Relaxed structures from a DFT study of CH3CCHNCH3 adsorbed on Al/Cu-terminated θ-CuAl2(101)

They can include metastable forms and reference structures, such as a clean host or a free molecule. Learned potentials proposed many of the starting structures, and made any amorphous part.

A slab (Al48C4Cu24H7N), relaxed in rev-vdW-DF2 with the first 30 atoms held:
84
Lattice="12.0884 0 0 -3.0221 11.6434 0 0 0 22.5" pbc="T T F"
Al 3.979 2.763 6
Al 10.023 2.763 6
Al 0.957 6.644 6
Al 7.001 6.644 6
Al -2.065 10.525 6
Al 3.979 10.525 6
Cu 0 1.254 6.348
Cu 6.044 1.254 6.348
Cu 3.022 5.135 6.348
Cu 9.066 5.135 6.348
Cu 0 9.016 6.348
Cu 6.044 9.016 6.348
Al 0.957 3.626 6.696
Al 7.001 3.626 6.696
Al 3.979 7.507 6.696
Al 10.023 7.507 6.696
Al 0.957 11.388 6.696
Al 7.001 11.388 6.696
Al 2.065 1.235 7.896
Al 8.11 1.235 7.896
Al -0.957 5.116 7.896
Al 5.088 5.116 7.896
Al 2.065 8.997 7.896
Al 8.11 8.997 7.896
Cu 3.022 3.607 8.244
Cu 9.066 3.607 8.244
Cu 0 7.488 8.244
Cu 6.044 7.488 8.244
Cu 3.022 11.369 8.244
Cu 9.066 11.369 8.244
Al 5.081 2.097 8.586
Al 11.105 2.081 8.587
Al 8.099 5.944 8.605
Al 2.048 5.969 8.587
Al 5.041 9.841 8.588
Al -0.959 9.853 8.611
Al 0.975 3.571 9.719
Al 7.03 3.555 9.776
Al 10.007 7.44 9.756
Al 3.98 7.458 9.797
Al 7.003 11.317 9.751
Al 0.986 11.362 9.76
Cu 3.012 2.041 10.139
Cu 9.058 2.034 10.141
Cu 6.045 5.92 10.142
Cu 9.039 9.809 10.12
Cu -0.031 5.966 10.213
Cu 2.992 9.819 10.218
Al 1.023 8.284 10.374
Al 0.94 0.549 10.473
Al 7.006 0.489 10.535
Al 4.076 4.316 10.476
Al 10.031 4.407 10.547
Al 7.072 8.218 10.518
Al 2.092 5.807 11.553
Al 5.105 9.741 11.566
Al 5.047 1.979 11.692
Al 11.076 2.007 11.67
Al 8.137 5.896 11.697
Al -1.122 9.871 11.664
Cu 3.029 0.445 12.017
Cu 9.116 0.411 12.036
Cu 0.064 4.278 11.961
Cu 6.118 4.294 12.045
Cu 9.149 8.17 12.041
Cu 3.07 8.13 12.121
Al 4.746 6.361 12.345
Al 1.468 10.165 12.34
Al 1.683 2.519 12.356
Al 7.74 2.497 12.352
Al -0.626 7.267 12.358
Al 7.743 10.256 12.351
C 2.112 8.997 13.824
N 0.301 7.271 14.02
H 3.774 10.385 14.21
C 1.349 7.999 14.449
H -1.119 5.802 14.58
C 3.134 9.668 14.75
C -0.221 6.29 14.991
H 0.52 5.502 15.204
H 3.811 8.933 15.219
H 1.654 7.753 15.484
H 2.636 10.235 15.556
H -0.51 6.783 15.933

A slab (Al48C4Cu24H7N), relaxed in rev-vdW-DF2 with the first 30 atoms held:
84
Lattice="12.0884 0 0 -3.0221 11.6434 0 0 0 22.5" pbc="T T F"
Al 3.979 2.763 6
Al 10.023 2.763 6
Al 0.957 6.644 6
Al 7.001 6.644 6
Al -2.065 10.525 6
Al 3.979 10.525 6
Cu 0 1.254 6.348
Cu 6.044 1.254 6.348
Cu 3.022 5.135 6.348
Cu 9.066 5.135 6.348
Cu 0 9.016 6.348
Cu 6.044 9.016 6.348
Al 0.957 3.626 6.696
Al 7.001 3.626 6.696
Al 3.979 7.507 6.696
Al 10.023 7.507 6.696
Al 0.957 11.388 6.696
Al 7.001 11.388 6.696
Al 2.065 1.235 7.896
Al 8.11 1.235 7.896
Al -0.957 5.116 7.896
Al 5.088 5.116 7.896
Al 2.065 8.997 7.896
Al 8.11 8.997 7.896
Cu 3.022 3.607 8.244
Cu 9.066 3.607 8.244
Cu 0 7.488 8.244
Cu 6.044 7.488 8.244
Cu 3.022 11.369 8.244
Cu 9.066 11.369 8.244
Al 5.087 2.092 8.583
Al 11.099 2.087 8.585
Al 2.063 5.962 8.624
Al 8.076 5.95 8.61
Al -0.976 9.839 8.581
Al 5.073 9.858 8.574
Al 10.032 7.45 9.731
Al 4.011 7.483 9.732
Al 0.95 11.337 9.734
Al 0.957 3.552 9.75
Al 7.026 3.564 9.801
Al 7.019 11.326 9.754
Cu 3.01 2.052 10.149
Cu -0.02 5.911 10.139
Cu 2.977 9.808 10.108
Cu 9.045 9.795 10.132
Cu 9.052 2.044 10.162
Cu 6.043 5.908 10.215
Al 7.028 0.429 10.433
Al 0.955 0.493 10.496
Al 7.031 8.191 10.54
Al 0.916 8.277 10.475
Al 4.046 4.348 10.556
Al 9.927 4.431 10.566
Al 5.043 1.915 11.605
Al 11.082 2 11.619
Al 5.025 9.724 11.597
Al 2.02 5.898 11.67
Al -1.014 9.772 11.656
Al 8.035 5.935 11.897
Cu 3.017 0.421 12.024
Cu 9.114 0.357 12.015
Cu 0.011 4.31 12.018
Cu 2.964 8.215 11.952
Cu 9.118 8.208 12.033
Cu 6.148 4.2 12.127
Al 7.598 2.228 12.32
Al 1.63 2.5 12.338
Al -1.29 6.467 12.307
Al 4.675 6.509 12.278
Al 7.707 10.231 12.338
Al 1.655 10.298 12.317
C 7.252 5.116 13.632
H 9.122 3.968 13.828
N 5.412 6.709 14.006
C 6.508 6.032 14.38
C 8.304 4.37 14.453
H 3.872 7.967 14.709
H 5.493 8.697 14.786
C 4.931 7.755 14.914
H 7.874 3.52 15.012
H 8.786 5.04 15.19
H 6.855 6.248 15.407
H 5.029 7.426 15.96

A slab (Al48C4Cu24H7N), relaxed in rev-vdW-DF2 with the first 30 atoms held:
84
Lattice="12.0884 0 0 -3.0221 11.6434 0 0 0 22.5" pbc="T T F"
Al 3.979 2.763 6
Al 10.023 2.763 6
Al 0.957 6.644 6
Al 7.001 6.644 6
Al -2.065 10.525 6
Al 3.979 10.525 6
Cu 0 1.254 6.348
Cu 6.044 1.254 6.348
Cu 3.022 5.135 6.348
Cu 9.066 5.135 6.348
Cu 0 9.016 6.348
Cu 6.044 9.016 6.348
Al 0.957 3.626 6.696
Al 7.001 3.626 6.696
Al 3.979 7.507 6.696
Al 10.023 7.507 6.696
Al 0.957 11.388 6.696
Al 7.001 11.388 6.696
Al 2.065 1.235 7.896
Al 8.11 1.235 7.896
Al -0.957 5.116 7.896
Al 5.088 5.116 7.896
Al 2.065 8.997 7.896
Al 8.11 8.997 7.896
Cu 3.022 3.607 8.244
Cu 9.066 3.607 8.244
Cu 0 7.488 8.244
Cu 6.044 7.488 8.244
Cu 3.022 11.369 8.244
Cu 9.066 11.369 8.244
Al 5.075 2.08 8.589
Al 11.116 2.076 8.594
Al 2.04 5.961 8.583
Al 8.082 5.966 8.575
Al -0.969 9.845 8.59
Al 5.048 9.827 8.594
Al 6.996 3.603 9.714
Al 10.046 7.421 9.696
Al 3.97 7.45 9.747
Al 6.946 11.331 9.736
Al 0.973 3.57 9.755
Al 0.984 11.331 9.76
Cu 9.049 2.042 10.145
Cu 3.026 2.055 10.14
Cu -0.017 5.907 10.149
Cu 6.021 5.95 10.137
Cu 9.045 9.803 10.138
Cu 3.052 9.831 10.214
Al 1.018 0.543 10.449
Al 7 0.527 10.472
Al 3.974 4.404 10.502
Al 10.024 4.379 10.494
Al 0.982 8.226 10.494
Al 6.933 8.348 10.585
Al 8.056 5.867 11.625
Al -0.981 9.766 11.584
Al 5.056 2.029 11.658
Al 11.093 2.029 11.662
Al 2.011 5.866 11.673
Cu 9.136 8.122 11.905
Al 5.043 9.722 11.913
Cu 3.063 0.447 12.035
Cu 9.051 0.504 12.044
Cu 0.026 4.285 12.037
Cu 6.03 4.351 12.022
Cu 2.999 8.172 12.045
Al 8.23 10.9 12.172
Al 7.75 2.668 12.265
Al -1.355 6.352 12.346
Al 4.717 6.473 12.333
Al 1.619 10.254 12.332
Al 1.752 2.584 12.351
C 5.535 10.91 13.574
H 3.446 11.546 13.793
N 7.885 10.298 13.931
C 6.616 10.436 14.335
C 4.325 11.316 14.416
H -2.227 10.011 14.614
H 8.819 8.579 14.791
C 8.842 9.679 14.855
H 7.553 0.585 15.002
H 4.025 10.516 15.117
H 6.422 10.156 15.387
H 8.615 9.977 15.891

A slab (Al48C4Cu24H7N), relaxed in rev-vdW-DF2 with the first 30 atoms held:
84
Lattice="12.0884 0 0 -3.0221 11.6434 0 0 0 22.5" pbc="T T F"
Al 3.979 2.763 6
Al 10.023 2.763 6
Al 0.957 6.644 6
Al 7.001 6.644 6
Al -2.065 10.525 6
Al 3.979 10.525 6
Cu 0 1.254 6.348
Cu 6.044 1.254 6.348
Cu 3.022 5.135 6.348
Cu 9.066 5.135 6.348
Cu 0 9.016 6.348
Cu 6.044 9.016 6.348
Al 0.957 3.626 6.696
Al 7.001 3.626 6.696
Al 3.979 7.507 6.696
Al 10.023 7.507 6.696
Al 0.957 11.388 6.696
Al 7.001 11.388 6.696
Al 2.065 1.235 7.896
Al 8.11 1.235 7.896
Al -0.957 5.116 7.896
Al 5.088 5.116 7.896
Al 2.065 8.997 7.896
Al 8.11 8.997 7.896
Cu 3.022 3.607 8.244
Cu 9.066 3.607 8.244
Cu 0 7.488 8.244
Cu 6.044 7.488 8.244
Cu 3.022 11.369 8.244
Cu 9.066 11.369 8.244
Al 5.052 2.084 8.586
Al 11.138 2.096 8.59
Al 2.026 5.946 8.6
Al 8.121 5.977 8.624
Al 5.066 9.837 8.578
Al -0.971 9.857 8.573
Al 3.979 7.446 9.722
Al 6.988 11.338 9.728
Al 1.001 3.561 9.822
Al 7.002 3.55 9.75
Al 10.074 7.482 9.752
Al 0.978 11.324 9.755
Cu 9.056 2.052 10.149
Cu 6.025 5.909 10.127
Cu 2.999 9.798 10.131
Cu 9.022 9.814 10.107
Cu 3.007 2.038 10.164
Cu 0.01 5.895 10.228
Al 0.988 0.434 10.424
Al 6.994 0.498 10.493
Al 10.1 4.332 10.542
Al 0.983 8.187 10.542
Al 6.945 8.289 10.465
Al 3.878 4.428 10.57
Al 11.081 1.893 11.62
Al 5.034 2 11.616
Al -1.015 9.726 11.594
Al 8.036 5.896 11.655
Al 5.029 9.784 11.655
Al 2.01 5.963 11.875
Cu 8.982 8.222 11.938
Cu 3.087 0.344 12.016
Cu 9.05 0.424 12.022
Cu 6.047 4.308 12.013
Cu 3.091 8.217 12.024
Cu 0.106 4.153 12.134
Al 7.668 2.499 12.34
Al -1.43 6.451 12.259
Al 4.774 6.483 12.294
Al 7.702 10.32 12.313
Al 1.534 2.157 12.367
Al 1.66 10.211 12.354
N 1.32 5.239 13.548
H 3.018 3.965 13.706
C -0.669 6.622 14.065
C 2.316 4.509 14.358
C 0.52 6.064 14.373
H -1.428 8.559 14.697
H 1.83 3.787 15.036
H 2.915 5.214 14.962
C -1.343 7.523 15.07
H 9.714 7.192 15.28
H 0.964 6.254 15.364
H -0.791 7.553 16.024
